[LDA on r2SCAN+rVV10 geometries] a shorted capacitor of polar (Pca21) Hf0.5Zr0.5O2 (001) between Mo(110) electrodes, 8 cation planes thick, ordered alloy, bcc Mo strained to fit the film, abrupt single-domain model, polarization counted from cubic fluorite, with 1/2 O added for each outermost cation at its top interface, polarized toward the top interface (remark: not checked against measurements): out-of-plane electric field E_film (negative if opposed to the polarization P) = 0.0 MV/cm
[r2SCAN+rVV10] ferroelectric t-PbZr0.5Ti0.5O3(001) (P4mm) between (001)-oriented chromium plates with no voltage across them, 16 cation planes thick, ending in (Zr,Ti)O2 below and PbO above, ordered alloy, bcc Cr strained to fit the film, abrupt single-domain model, polarized away from the top interface (remark: not checked against measurements; sensitive to spin; carriers spilled into the film in r2SCAN+rVV10, so barriers and fields reflect a pinned band edge, not the interface): out-of-plane electric field E_film (negative if opposed to the polarization P) = -0.7 MV/cm
[LDA on r2SCAN+rVV10 geometries] zero-bias junction of FE Hf0.5Zr0.5O2(001) (Pca2_1) with Ti-terminated TiN(111) on both sides, 8-cation-layer single-domain film, chemically ordered alloy, rock-salt TiN electrodes strained to match it, abrupt interfaces, polarization relative to cubic fluorite, N-enriched top interface (1/2 atom added per outermost cation), polarized toward the bottom electrode (remark: not checked against measurements; the film became distorted at an interface): out-of-plane electric field E_film (negative if opposed to the polarization P) = -4.3 MV/cm
[r2SCAN+rVV10] shorted capacitor of tetragonal (P4mm) PbTiO3 (001) between Ru(0001) electrodes, 11 cation planes thick, ending in TiO2, hcp Ru strained to fit the film, abrupt single-domain model (remark: not checked against measurements; a band edge is near the Fermi level in r2SCAN+rVV10, so carriers may spill into the film): out-of-plane electric field E_film (negative if opposed to the polarization P) = -0.9 MV/cm
[r2SCAN+rVV10] (0001)-oriented wurtzite ZnO between shorted (110)-oriented tungsten electrodes, film of 8 cation planes, bcc W electrodes strained to match it, single polarization domain (remark: not checked against measurements; an interface reacted; sensitive to the k-mesh; a band edge is near the Fermi level in r2SCAN+rVV10, so carriers may spill into the film): out-of-plane electric field E_film (negative if opposed to the polarization P) = 1.0 MV/cm
[LDA on r2SCAN+rVV10 geometries] zero-bias junction of FE ZrO2(001) (Pca2_1) with Ti-terminated TiN(111) on both sides, 8 cation planes thick, rock-salt TiN strained to fit the film, abrupt single-domain model, polarization counted from cubic fluorite, with 1/2 H added for each outermost cation at its top interface, polarized toward the top interface (remark: not checked against measurements): out-of-plane electric field E_film (negative if opposed to the polarization P) = -1.5 MV/cm
[RPBE on r2SCAN+rVV10 geometries] short-circuited Ru(0001)/Hf0.5Zr0.5O2(001)/Ru(0001) capacitor with a polar Pca2_1 film, 8 cation monolayers, chemically ordered, hcp Ru epitaxially strained to the ferroelectric, atomically sharp interfaces, monodomain, P referenced to the Fm-3m fluorite phase (remark: not checked against measurements; the electrode is strained by up to 5.9%): out-of-plane electric field E_film (negative if opposed to the polarization P) = 2.6 MV/cm
[RPBE on r2SCAN+rVV10 geometries] short-circuited Mo(110)/HfO2(001)/Mo(110) capacitor with a polar Pca2_1 film, 8 cation planes thick, bcc Mo strained to fit the film, abrupt single-domain model, polarization counted from cubic fluorite, with 1/2 H added for each outermost cation at its top interface, polarized toward the top interface (remark: not checked against measurements): out-of-plane electric field E_film (negative if opposed to the polarization P) = 1.8 MV/cm
[PBEsol in Quantum ESPRESSO on r2SCAN+rVV10 geometries] ferroelectric t-BaTiO3(001) (P4mm) between (001)-oriented silver plates with no voltage across them, 17 cation monolayers, BaO terminal planes, fcc Ag metal strained in-plane to the ferroelectric, atomically sharp single-domain model (remark: not checked against measurements; sensitive to the k-mesh): out-of-plane electric field E_film (negative if opposed to the polarization P) = -2.1 MV/cm
[TASK on r2SCAN+rVV10 geometries] a shorted capacitor of polar (Pca21) Hf0.5Zr0.5O2 (001) between RuAl(110) electrodes, 8 cation planes thick, ordered alloy, CsCl-type RuAl strained to fit the film, abrupt single-domain model, polarization counted from cubic fluorite, with 1/2 F added for each outermost cation at its top interface, polarized toward the top interface (remark: not checked against measurements): out-of-plane electric field E_film (negative if opposed to the polarization P) = 2.9 MV/cm
[PBEsol on r2SCAN+rVV10 geometries] short-circuited W(110)/Hf0.5Zr0.5O2(001)/W(110) capacitor with a polar Pca2_1 film, 8 ML (cation planes), ordered, bcc W strained in-plane to the film, sharp interfaces, single domain, cubic-fluorite reference for P, top-interface terminal cations all swapped for Nb with 1/2 extra O each, P away from the top interface (remark: not checked against measurements): out-of-plane electric field E_film (negative if opposed to the polarization P) = 1.5 MV/cm
[TASK on r2SCAN+rVV10 geometries] (0001)-oriented wurtzite Al0.67Sc0.33N between shorted (110)-oriented molybdenum electrodes, 8 cation planes thick, ordered alloy with zigzag chains of the rarer cation, bcc Mo strained to fit the film, abrupt single-domain model, with 1/3 N removed for each outermost cation at its top interface, polarized toward the top interface (remark: not checked against measurements): out-of-plane electric field E_film (negative if opposed to the polarization P) = -0.4 MV/cm
[LDA on r2SCAN+rVV10 geometries] short-circuited Mo(110)/ZrO2(001)/Mo(110) capacitor with a polar Pca2_1 film, 8 cation planes thick, bcc Mo strained to fit the film, abrupt single-domain model, polarization counted from cubic fluorite, with 1/2 H added for each outermost cation at its top interface, polarized toward the top interface (remark: not checked against measurements): out-of-plane electric field E_film (negative if opposed to the polarization P) = -0.4 MV/cm
[TASK on r2SCAN+rVV10 geometries] wurtzite Al0.86B0.14N(0001) sandwiched between short-circuited Ru(0001) electrodes, film thickness 8 cation layers, ordered zigzag chains of the minor cation, hcp Ru constrained to the film's in-plane lattice, one domain (remark: not checked against measurements; an interface reacted): out-of-plane electric field E_film (negative if opposed to the polarization P) = 4.0 MV/cm
[LDA on r2SCAN+rVV10 geometries] shorted MIM structure with cobalt-terminated CoAl(001) plates and a (001)-oriented P4mm PbTiO3 insulator, 16 cation planes thick, TiO2 bottom and PbO top terminations, CoAl electrodes in the CsCl structure coherently strained to the film, atomically sharp monodomain model, downward polarization (away from the top interface) (remark: not checked against measurements; sensitive to spin; carriers spilled into the film in r2SCAN+rVV10, so barriers and fields reflect a pinned band edge, not the interface): out-of-plane electric field E_film (negative if opposed to the polarization P) = -2.8 MV/cm
[r2SCAN+rVV10] a shorted capacitor of polar (Pca21) HfO2 (111) between Ru(0001) electrodes, 6 cation planes thick, hcp Ru strained to fit the film, abrupt single-domain model, polarization counted from cubic fluorite, with 1/2 O removed and 1/2 N added for each outermost cation at its top interface, polarized toward the top interface (remark: not checked against measurements): out-of-plane electric field E_film (negative if opposed to the polarization P) = -0.8 MV/cm
[r2SCAN+rVV10] a shorted capacitor of polar (Pca21) HfO2 (001) between Re(0001) electrodes, 8 cation planes thick, hcp Re strained to fit the film, abrupt single-domain model, polarization counted from cubic fluorite (remark: not checked against measurements; the electrode is strained by up to 5.3%): out-of-plane electric field E_film (negative if opposed to the polarization P) = 7.7 MV/cm
[RPBE on r2SCAN+rVV10 geometries] a shorted capacitor of polar (Pca21) Hf0.5Zr0.5O2 (111) between Rh(111) electrodes, 10 cation planes thick, ordered alloy, fcc Rh strained to fit the film, abrupt single-domain model, polarization counted from cubic fluorite (remark: not checked against measurements): out-of-plane electric field E_film (negative if opposed to the polarization P) = 0.3 MV/cm
[PBEsol on r2SCAN+rVV10 geometries] a shorted capacitor of wurtzite Ga0.67Sc0.33N (0001) between Si-ended CoSi2(111) electrodes, 8 cation planes thick, ordered alloy with zigzag chains of the rarer cation, fluorite-type CoSi2 strained to fit the film, abrupt single-domain model (remark: not checked against measurements): out-of-plane electric field E_film (negative if opposed to the polarization P) = 3.1 MV/cm
[r2SCAN+rVV10] (0001)-oriented wurtzite Al0.67Sc0.33N between shorted (001)-oriented palladium electrodes, tFE = 8 cation layers, ordered alloy (minority-cation zigzag chains), Pd (fcc) strained to the FE, abrupt interfaces, single domain (remark: not checked against measurements; the electrode is strained by up to 6.7%; an electrode reconstructed): out-of-plane electric field E_film (negative if opposed to the polarization P) = -3.2 MV/cm
[TASK on r2SCAN+rVV10 geometries] short-circuited TiN(111)/Al0.67Sc0.33N(0001)/TiN(111) capacitor with a wurtzite film and Ti-terminated electrodes, 8 cation planes thick, ordered alloy with zigzag chains of the rarer cation, rock-salt TiN strained to fit the film, single domain, with Mg in place of all the outermost cations at its top interface, polarized away from the top interface (remark: not checked against measurements; the electrode is strained by up to 5.6%): out-of-plane electric field E_film (negative if opposed to the polarization P) = 0.6 MV/cm
[LDA on r2SCAN+rVV10 geometries] a shorted capacitor of tetragonal (P4mm) KNbO3 (001) between LaO-ended LaNiO3(001) electrodes, 17 cation planes thick, ending in NbO2, cubic perovskite LaNiO3 strained to fit the film, started as one domain, polarity named as it started (remark: not checked against measurements; the film split into two opposed domains, so its polarization and field are only means; sensitive to the k-mesh; carriers spilled into the film in r2SCAN+rVV10, so barriers and fields reflect a pinned band edge, not the interface; rough, as the potential in the film isn't linear): out-of-plane electric field E_film (negative if opposed to the polarization P) = -0.1 MV/cm
[r2SCAN+rVV10] a shorted capacitor of tetragonal (P4mm) PbZr0.5Ti0.5O3 (001) between VN(001) electrodes, 17 cation planes thick, ending in (Zr,Ti)O2, ordered alloy, rock-salt VN strained to fit the film, abrupt single-domain model (remark: not checked against measurements; sensitive to spin; carriers spilled into the film in r2SCAN+rVV10, so barriers and fields reflect a pinned band edge, not the interface): out-of-plane electric field E_film (negative if opposed to the polarization P) = -2.5 MV/cm
[LDA on r2SCAN+rVV10 geometries] (0001)-oriented wurtzite Ga0.67Sc0.33N between shorted (111)-oriented rhodium electrodes, tFE = 8 cation layers, ordered alloy (minority-cation zigzag chains), Rh (fcc) strained to the FE, abrupt interfaces, single domain (remark: not checked against measurements): out-of-plane electric field E_film (negative if opposed to the polarization P) = 1.5 MV/cm